Computed values

| compound | method | remark | hop frequency per pathway for crossing the descending step at 25 °C [s⁻¹] | hop frequency per pathway for crossing the descending step at 100 °C [s⁻¹] | hop frequency per pathway for crossing the descending step at 250 °C [s⁻¹] | hop frequency per pathway for crossing the descending step at 400 °C [s⁻¹] |
|---|---|---|---|---|---|---|
| a single Mg adatom at a B step (with a triangular microfacet) of Hf(0001) | transition-state theory on PBEsol | the same calculation in r2SCAN+rVV10 missed its lab check on barriers | 0.91 | 300 | 230000 | 9e+06 |